DFT results

AlBaLaO<sub>4</sub> [P2<sub>1</sub>2<sub>1</sub>2<sub>1</sub>] | r2SCAN | shear modulus 55.7 GPa | Young's modulus 143 GPa | Poisson ratio 0.29 | density 5.83 g/cm³ | hydrostatic bulk modulus 113 GPa | universal anisotropy index 0.18